Simulation summary

Crystal, System, Functional, Remark, Result
"silanol-terminated SiO₂ (α-cristobalite, (101) face) with 4.9 single ≡Si–OH sites per nm²", "Al atom (in C4H9AlO; bonded to O and C, and to 2 O of the surface) of the adsorbed product of the step O-AlMe(OiPr)* + H → O-Al(OiPr)(CH2)* + H2 (earlier: AlMe2(OiPr) monomer binds at O-H and loses Me as CH4), coverage = 0.61/nm2", HSE06 ΔSCF on r2SCAN+rVV10 geometries, not checked against measurements; the product may have lower forms, Al 2p3/2 XPS chemical shift with respect to Al bound to O and 2 C in gas-phase dimethylaluminium isopropoxide 0.14 eV
bare (0001) surface of α-Al₂O₃, "surface Al atom (bonded to 3 O, and to N of the adsorbate; 0.3 Å above the adsorbate-free surface's top heavy atom) beside intact adsorbed aniline, coverage = 0.73/nm2", HSE06 ΔSCF on r2SCAN+rVV10 geometries, -, ΔE_B(Al 2p3/2) relative to the substrate line -0.21 eV
pristine NiAl(110), "surface Al atom (bonded to 6 Ni and 2 Al, and to F of the adsorbate; 0.1 Å above the adsorbate-free surface's top heavy atom) beside reacted hexafluorobutadiene (split into 2 × F (on Al) and C4F4 (on Al and Ni)), coverage = 1.08/nm2", r2SCAN ΔSCF on r2SCAN+rVV10 geometries, "its lab check passed, but had no case like this; other products may be lower", ΔE_B(Al 2p3/2) relative to the substrate line 0.42 eV; initial-state Al 2p3/2 chemical shift referenced to the substrate signal 0.53 eV; final-state (screening) contribution to the Al 2p3/2 binding energy shift from the substrate line -0.11 eV
AlN(0001) slab with a mixed top termination of 75% Al–NH₂ and 25% Al–NH₃, "surface Al atom (bonded to 3 N, and to Cl of the adsorbate; 2.0 Å below the adsorbate-free surface's top heavy atom) beside reacted SiCl4 (split into Cl3H2NSi (with NH2 from the slab, with no bond to the surface) and Cl (on Al)), coverage = 1.00/nm2", PBEsol ΔSCF on r2SCAN+rVV10 geometries, "its lab check passed, but had no case like this; the slab has an unscreened polarization field; the slab's own field lowers the top's lines by roughly 0.55 eV against the substrate's; other products may be lower", ΔE_B(Al 2p3/2) relative to the substrate line 0.09 eV
pristine RuAl(110), "surface Al atom (bonded to 6 Ru and 2 Al, and to Ta of the adsorbate; 0.3 Å below the adsorbate-free surface's top heavy atom) beside intact adsorbed TaCl5, coverage = 1.00/nm2", RPBE ΔSCF on r2SCAN+rVV10 geometries, "its lab check passed, but had no case like this; at best metastable, as a reacted form is lower", ΔE_B(Al 2p3/2) relative to the substrate line -0.28 eV
clean (100) surface of silicon with p(2×2) ordering of buckled dimers, "Al atom (bonded to 3 C, and to Si of the surface) of intact adsorbed AlEt3, coverage = 0.85/nm2", PBEsol ΔSCF on r2SCAN+rVV10 geometries, "not checked against measurements; at best metastable, as a reacted form is lower", Al 2p3/2 BE shift vs. Al bonded to 3 C in AlEt3(g) -2.31 eV